DFT results

| Crystal | Space group | System | Method | Remark | Result |
|---|---|---|---|---|---|
| hexafluorobutadiene adsorbed on aminated monoclinic HfO2(001), with 3.8 bridging NH2 and 3.8 bridging OH per nm² | - | molecular adsorption, coverage 0.95 nm⁻² | HSE06-D3//r2SCAN+rVV10 | not checked against measurements; the surface is metastable, as it has a lower form; at best metastable, as a reacted form is lower in r2SCAN+rVV10 | adsorption energy, defined as E(adsorbate/surface) − E(surface) − E(free adsorbate) -0.52 eV |
| polar orthorhombic (Pca21) ZrO2 with Al on 6.25% of the cation sites and compensating vacancies on 1.56% of the O sites, with the dopants filling adjacent cation planes in turn, normal to the polar phase's c axis | - | stress-free, Zr30Al2O63 cell, single domain, axis 1 the long one and 3 along the polarization as counted from fluorite | r2SCAN+rVV10 | not checked against measurements | piezoelectric strain coefficient d33 -2.3 pm/V; piezoelectric strain coefficient d31 -4.2 pm/V; piezoelectric strain coefficient d32 -2.4 pm/V; piezoelectric strain coefficient d15 -4.4 pm/V; piezoelectric strain coefficient d24 8.8 pm/V; piezoelectric strain coefficient d33,f of a laterally clamped film, along c -4.16 pm/V |
| cubic Y2O3 | Ia-3 | interstitial O, net spin 0 μB at charge 0 and 1 μB at charge -1, in a metastable form at charge 0 | HSE06 | a lower electronic state was found; one charge is never the lowest (negative U); one vibration describes it poorly; such barriers missed their lab check, and real ones can be far lower | classical electron capture barrier at charge 0 from the configuration coordinate diagram 0.12 eV |
| La–Gd co-doped polar o-phase Hf0.5Zr0.5O2 (Pca2_1) with La on 6.25% and Gd on 6.25% of cation sites, compensated by vacancies on 3.12% of O sites | - | zero external stress, random alloy modelled by one Hf14Zr14La2Gd2O62 SQS | HSE06 on r2SCAN+rVV10 geometries | not checked against measurements; 4f levels left out | theoretical band gap (counting any defect levels) 5.32 eV |
| amorphous In-Zn-O with In:Zn = 1:3 | - | Zn atom (bonded to 3 O; 3.94 Å from the defect) at an O vacancy holding one H (charge +1; as H on metal; the missing O was bonded to 1 In and 3 Zn; nearest metals Zn at 1.8 Å, In at 2.1 Å, Zn at 2.5 Å, Zn at 2.6 Å and Zn at 2.9 Å) | r²SCAN | such values missed their lab check; a learned potential made the glass | ⁶⁷Zn quadrupolar coupling constant C_Q 47.5 MHz; asymmetry parameter of the nuclear quadrupole interaction 0.67 |
| alpha-Al2O3 | R-3c | Mo on Al's site, net spin 2 μB at charge -1 and 1 μB at charge -2 | HSE06 | - | (-/2-) thermodynamic transition level above the valence band edge 7.81 eV; (-/2-) thermodynamic transition level below the conduction band edge 0.30 eV |
| HZO | Pc | La-for-Hf substitution next to a F-for-O substitution (La_{Hf}–F_{O}), polar orthorhombic phase, Hf and Zr in alternate (001) planes, charge +1, spin 1/2, on the O site with 1 Hf and 2 Zr at a mean 2.11 Å, about C1 symmetry, nucleus: Hf with 7 O at 2.02 to 2.27 Å, 2.1 Å from the atom with the most spin | PBEsol on HSE06 geometries | a lower, rearranged state exists; the isotropic part lacks core polarization | ¹⁷⁷Hf Fermi contact hyperfine interaction -17.6 MHz; ¹⁷⁷Hf anisotropic hyperfine parameter b (A∥ = a + 2b) -0.71 MHz |
| gaseous Co(OAc)3 | - | name: tris(acetato)cobalt | ωB97M-V//ωB97X-D3(BJ) | not checked against measurements; not a one-electron transition, so may not be a spectrum's first strong band | anion vertical detachment energy 4.52 eV |
| hafnon (hafnium orthosilicate) | - | Cd-for-Si substitution (Cd_{Si}) | DD-RSH-CAM | this charge state isn't settled | shortest Cd–O bond length, q = -2 1.98 Å; Cd displacement from the ideal lattice site, charge state -2 0.10 Å; shortest Cd–O bond length, q = -4 2.09 Å; Cd displacement from the ideal lattice site, charge state -4 0.81 Å |
| wurtzite GaN | P63mc | Li on Ga's site next to interstitial H, charge +1, spin 1, about Cs symmetry | HSE06 | - | total spin-up minus spin-down population of the Ga atoms -0.04 electrons; total spin-up minus spin-down population of the H atoms 0.01 electrons; total spin-up minus spin-down population of the Li atoms 0.07 electrons; total spin-up minus spin-down population of the N atoms 1.96 electrons |
| Si2H6* → 2 SiH3* step on the Si-terminated NbSi2(10-12) surface at a precoverage of 7.8 CH3O per nm² | - | surface cell area 1.53 nm² | harmonic transition-state theory on r2SCAN+rVV10//rev-vdW-DF2 | the same calculation in rev-vdW-DF2 missed its lab check on clean surfaces' barriers; the surface itself rearranges; an adsorbed state may be short-lived; it may split as it lands; the barrier may be too low, as DFT didn't follow the whole path | base-10 logarithm of the forward reaction rate constant in s⁻¹ at 200 °C -20.7; base-10 logarithm of the forward reaction rate constant in s⁻¹ at 300 °C -15.2; base-10 logarithm of the forward reaction rate constant in s⁻¹ at 400 °C -11.3 |
| reaction Rh(hfac)(CO)2* → Rh(CF3C(O)CC(CF3)O)(CO)2* + H* on Rh(111) precovered with 7.6 O per nm² | - | 1.57 nm² cell, hfac: hexafluoroacetylacetonate | harmonic transition-state theory on r2SCAN+rVV10//rev-vdW-DF2 | the same calculation in rev-vdW-DF2 missed its lab check on clean surfaces' barriers; the layer has a lower arrangement that the search missed; the barrier may be too high, as the path starts above the reactants' lowest state; the surface itself rearranges; the layer rearranges into a higher form than its reference, and a lower one may exist; the search may have missed a lower arrangement of the layer; the slab's lower magnetic state isn't used; may be too fast, as any rise to the separated fragments isn't counted | log₁₀ of the reaction probability per gas-surface collision at 300 °C, without blocking by the layer -4.9 |
| Ti interstitial in a-Pd80Si20 | - | relaxed from the largest voids, site-averaged | r²SCAN | a learned potential made the glass | Q_B(Ti), relaxed site 1.57 e; atomic volume of Ti at its relaxed site from Bader analysis 9.2 Å³; magnetic moment of Ti at rest 0 μB; separation of the titanium atom from its closest neighbor in the relaxed state 2.42 Å |
| copper dialuminide | I4/mcm | random substitution of aluminum by tungsten, defect-to-lattice-site ratio 6.2:100, corresponding to 9% of the aluminum positions | r2SCAN on PBEsol geometries | - | g(E_F), electronic density of states per atom at the Fermi level 0.34 states/(eV atom) |
| α-cristobalite SiO2(101) with 4.9 single silanols per nm² | - | band of the O-H stretch of hydrogen-bonded OH bonded to Si (2 modes per cell) at the reacting site before the step Hf-O-H* + ZnEt2 → Hf-O-ZnEt* + C2H6 (earlier: HfCl4 binds at O-H and loses Cl as HCl, then H2O replaces the grafted group's Cl with OH, releasing HCl (three times)), 1.6 nm² cell | r2SCAN+rVV10 | such values missed their lab check in r2SCAN+rVV10 | intensity-weighted band center in the harmonic approximation 3338 cm^-1; vibrational wavenumber in the harmonic approximation with hydrogen exchanged for deuterium 2438 cm^-1 |
| interstitial Ga near the amorphous-SiO2-on-amorphous-InGaZnO4 interface (model 2) | - | on the a-SiO2 side, 2.3 Å from interface 2, bonds to O: 4 at charge +3, 1 at charge +1 | HSE06 | one site in one model; shallow levels aren't counted; its depth differs with its charge | stable charge state at the VBM of amorphous InGaZnO4 3 e; stable charge q with the Fermi energy at the amorphous InGaZnO4 conduction-band edge 1 e |
| HCHO adsorbed on Ru(0001) precovered with 1.3 PhEt per nm² | - | 1.59 nm² cell, PhEt: ethylbenzene | optB88-vdW//rev-vdW-DF2 | the same calculation in rev-vdW-DF2 missed its lab check on clean surfaces | energy of adsorption (negative = exothermic) -1.38 eV |
| amorphous 1:1:2 indium-gallium-zinc oxide | - | Zn atom (bonded to 4 O; 3.31 Å from the defect) at an O vacancy (charge 0; the missing O was bonded to 1 Ga and 3 Zn; nearest metals Ga at 1.4 Å, Zn at 1.7 Å, Zn at 1.7 Å, Zn at 2.3 Å and Zn at 3.3 Å) | r²SCAN | such values missed their lab check; a learned potential made the glass | ⁶⁷Zn quadrupolar coupling constant C_Q -22.4 MHz; asymmetry parameter of the nuclear quadrupole interaction 0.44 |
| surface reaction Al(N(CH3)2)2(ads) + RuCl4(ads) → Al(N(CH3)2)2Cl(ads) + RuCl3(ads) on Al/Ru-terminated RuAl(110) | - | - | rev-vdW-DF2 | this method puts whole depositions too far uphill | surface reaction energy ΔE, each adsorbate in its own cell -0.10 eV |
| Br-doped 2H-MoS2 (P63/mmc) with 1% of S sites substituted (3.7×10²⁰ cm⁻³) | - | bulk layered crystal, periodic neutral dopants, undoped r2SCAN+rVV10 lattice, site symmetry m, no SOC | LAK on r2SCAN+rVV10 geometries | not checked against measurements; another form is close in energy, and other methods may prefer it | doping-induced shift of the lowest sublevel of the split conduction band edge (majority spin) -0.453 eV; majority-spin spectral weight of the lowest CBM sublevel 7 %; doping-induced shift of the second-lowest majority-spin CBM sublevel -0.054 eV; spectral weight of level 2 (second-lowest in energy) of the split conduction band edge, majority spin 29 %; ΔE on doping of the third-lowest level into which the CB edge splits, majority spin 0.003 eV; majority-spin spectral weight of the third-lowest split conduction-band-edge level 54 % |
| diffusion of the Ti vacancy along the Σ5 (210)[001] symmetric tilt grain boundary in rock-salt TiN | - | - | PBEsol | not checked against measurements | migration energy along [001] 3.29 eV; migration energy along [1-20] 3.16 eV; lowest-direction migration energy relative to bulk -0.86 eV; migration barrier in the easiest direction minus the bulk's, plus the segregation energy -1.16 eV |
| bare β-Ga2O3(010) | - | ordered monolayer of the amine C12H27N (R-NH2 → RNH2*, R = dodecyl), 4.37 molecules per nm², 3 per cell | rev-vdW-DF2 | this kind of calculation missed its lab check; includes a rearrangement of the surface | height of the monolayer's topmost atom above that of the uncoated surface, excluding hydrogen atoms 13.5 Å |
| Ni(tmeda)(C2H5)Cl* + H* -> Ni(tmeda)Cl* + C2H6* on the (111) surface of nickel | - | tmeda: tetramethylethylenediamine | optB88-vdW//rev-vdW-DF2 | this method puts whole depositions too far uphill | surface reaction energy ΔE, each adsorbate in its own cell -0.90 eV |
| amorphous In-Zn oxide (In:Zn = 1:5) | - | O atom (bonded to 1 In and 3 Zn; 2.72 Å from the defect) at interstitial H (charge -1; as H on metal; nearest metals Zn at 1.6 Å, In at 1.9 Å, Zn at 2.2 Å, Zn at 3.1 Å and In at 3.2 Å) | HSE06 on r2SCAN geometries | such values missed their lab check; a learned potential made the glass; usually not the lowest form at this charge; includes a lasting rearrangement of the glass | ¹⁷O C_Q 1.78 MHz |
| monolayer AlInTe3 in the α-In2Se3 structure with atomic sequence Te–Al–Te–In–Te from bottom to top | - | fixed-lattice homogeneous reversal starting from fourfold metal below and sixfold above, s the path length over all atoms, polar form whose fourfold metal lies below | r2SCAN+rVV10 | not checked against measurements | ΔE(s = 5.06 Å) 71.0 meV per 5-atom cell |
| tantalum metal | Im-3m | Br bound to a monovacancy, Br coordinated by 11 Ta | PBEsol on rescaled r2SCAN geometries | not checked against measurements | interstitial Br–vacancy binding energy without zero-point correction (positive = attractive) 5.18 eV; trapping energy of interstitial bromine at the vacancy (positive if trapping is favourable, including r2SCAN zero-point energy) 5.21 eV |
| tungsten semicarbide | P-31m | vacancy-mediated Hf diffusion, W-site substitutional–vacancy pair, vacancy also on the W site | r²SCAN | not checked against measurements; activation energies built on it missed their lab check | migration barrier within the (001) plane 3.06 eV; upper bound on the 3D migration barrier 3.24 eV; highest transition-state energy among the impurity hops, referenced to the ground-state impurity–vacancy complex 2.84 eV |
| bare Cu2O(111) | - | reaction InMe3 → InMe2* + Me* (dissociative adsorption), 1.24 nm² supercell | r2SCAN+rVV10 | the reference surface relaxed to a lower form; the surface rearranged as it relaxed | TS bond length of the new In-O bond 2.28 Å; TS bond length of the new C-Cu bond 2.04 Å; TS bond length of the scissile In-C bond 2.37 Å; transition-state ν_imag (lower bound) 271 cm^-1 |
| polar o-phase (Pca21) Hf0.5Zr0.5O2 (001) film with 6 layers of metal ions and vacuum on both sides | - | P ∥ c, Hf/Zr layer-ordered, 1×2 supercell, passivated by 2 OH⁻ on the +P face and 2 H⁺ on the −P face, 1 Ca_Hf + 1 V_O per 53 Å², dopants in the top cation layer of the +P face | PBEsol on r2SCAN+rVV10 geometries | not checked against measurements; includes a lasting rearrangement of the host | incorporation energy per Ca dopant from rocksalt CaO, with monoclinic HfO2 as by-product -0.615 eV per Ca |
| SiCl3F bound to the Si-terminated (210) face of HfSi (unit cell with b < c < a) | - | - | rev-vdW-DF2 | - | minimum adsorbate–surface Cl–Hf distance 2.81 Å; F-Si bond length of the adsorbed species 1.59 Å; maximum Si-Cl bond length within the adsorbate 2.08 Å |
| bilayer of a-ZrO2 on top of a-Al2O3 | - | O atom (bonded to 4 Zr at 2.06 to 2.38 Å; 3.3 Å from the defect's centre; 2.6 Å into the amorphous ZrO2 from the interface) at interstitial H (charge +1; 2.4 Å into the amorphous ZrO2 from the interface) in a stack | PBEsol ΔSCF on HSE06 geometries | atoms' shifts narrowly missed their lab check; one small model of the interface | E_B − ⟨E_B⟩ for O 1s (average taken inside the amorphous ZrO2 without the defect) 0.85 eV; O 1s initial-state shift with respect to the average binding energy in the interior of the amorphous ZrO2 without the defect 0.74 eV; ΔBE(O 1s), final-state component, w.r.t. avg. BE inside defect-free a-ZrO2 0.11 eV |
| (110)-oriented SrTiO3/SrSnO3 perovskite superlattice | - | 1 + 1 cation layers per period, relaxed at zero stress, P21 | DD-PBE0 on r2SCAN+rVV10 geometries | not checked against measurements | theoretical band gap 5.09 eV |